crystal & system & theory & remark & result \\
\hline
non-crystalline HfO₂ with 6.7 surface OH groups per square nanometer & reaction O-H* + HfCpCl3 → O-HfCl3* + CpH (HfCpCl3 = trichloro(cyclopentadienyl)hafnium) at a full inhibitor layer of butanethiol (bound by BuSH + OH* → C4H9S* + H2O; 3.3 per nm²), supercell area 1.19 nm², p_gas = 10 Pa & transition-state theory on r2SCAN+rVV10 & not checked against measurements; a surface atom is drawn up, over an unknown barrier; an unconfirmed saddle; one patch of a glass that a learned potential made; the separated products may be too high; with estimated vibrations & log₁₀ of the net reaction rate per surface site (s⁻¹) at 150 °C, side reactions ignored -12.9; log₁₀ of the net reaction rate per surface site (s⁻¹) at 250 °C, side reactions ignored -9.9; log₁₀ of the net reaction rate per surface site (s⁻¹) at 350 °C, side reactions ignored -8.6 \\
bare (0001) face of ruthenium & reaction Ru(tmm)(CO)3 → C7H5O3Ru* + H* (by C-H scission; Ru(tmm)(CO)3 = tricarbonyl(trimethylenemethane)ruthenium) at a full inhibitor layer of FC6H4NH2 (bound by FC6H4NH2 → C6H5NF* + ½ H2; 2.5 per nm²), less one molecule per cell,, in-plane cell area 1.57 nm² & rev-vdW-DF2//r2SCAN+rVV10 & not checked against measurements; the top may be a constrained point on the way into the layer & apparent barrier (transition state vs. separated reactants) 0.15 eV; change in transition-state energy due to the inhibitor (inhibited − uninhibited, most favorable site on each) 3.19 eV \\
0.50 ML O/W(110) in the (2×1) phase (3-fold hollow sites) & reaction [C4H9S]* + MoCl5 → Cl* + [C4H9S]MoCl4 at a full inhibitor layer of butanethiol (bound by BuSH → C4H9S* + ½ H2; 5.3 per nm²), in-plane cell area 1.70 nm² & r2SCAN+rVV10 & not checked against measurements; a higher saddle may lie on the way; an inhibitor lifts off the surface, over an unknown barrier; from a constrained structure, not a true saddle; the adsorbed precursor is ionized, so this holds only at about one per cell & activation barrier from the adsorbed state 1.53 eV \\
low-cristobalite SiO₂(101) carrying 4.9 Si-H moieties per nm² & bis(cyclopentadienyl)ruthenium adsorbed, in-plane cell area 1.63 nm² & HSE06-D3(BJ)//r2SCAN+rVV10 & not checked against measurements & adsorption energy of the intact molecule, negative when bound -0.58 eV \\
clean TiN(100) surface & reaction Ru(cymene)(chd) → Ru(chd)* + cymene* (Ru(cymene)(chd) = (1,3-cyclohexadiene)(p-cymene)ruthenium) at a full inhibitor layer of acetic acid (bound by AcOH → C2H3O2* + ½ H2; 5.6 per nm²), in-plane cell area 1.78 nm² & optB88-vdW//r2SCAN+rVV10 & not checked against measurements; a surface atom is drawn up, over an unknown barrier; from a constrained structure, not a true saddle; its electronic state is in doubt; the inhibitors move aside, over an unknown barrier & apparent barrier (transition state vs. separated reactants) 5.31 eV; activation barrier from the adsorbed state 6.15 eV; change in transition-state energy due to the inhibitor (inhibited − uninhibited, most favorable site on each) 5.69 eV \\
bare (111) face of copper & reaction [C2H4S2]H* + HfCl4 → [C2H4S2]HfCl3* + HCl at a full inhibitor layer of 1,2-ethanedithiol (bound by ethanedithiol → C2H5S2* + ½ H2; 6.1 per nm²), less one molecule per cell,, in-plane cell area 1.48 nm² & r2SCAN+rVV10 & not checked against measurements; from a constrained structure, not a true saddle; the products lie above the transition state; the reference layer relaxed to a lower form & apparent barrier (transition state vs. separated reactants) -0.32 eV \\